Calculated properties

Ru(10-11) with adsorbed CCHCHC
functional: r²SCAN+rVV10//rev-vdW-DF2
remark: the same calculation in rev-vdW-DF2 missed its lab check
reaction energy of formation from gaseous CH4 and gaseous H2: 3.18 eV

interstitial O in amorphous InGaZnO4 (cooling rate of 270 × 10¹² K/s), at a site where it rests at charge 0 as a peroxide ion, with O bonded to In at 2.18 Å, In at 2.21 Å, and O bonded to In at 2.11 Å, Fermi level at the conduction band minimum, against ½O2
functional: r2SCAN
remark: a learned potential made the glass; not checked against measurements, and a related check on crystals missed; one site in one model
defect formation energy E^f[X^q] for q = 0: 0.78 eV
defect formation energy E^f[X^q] for q = -2: -0.75 eV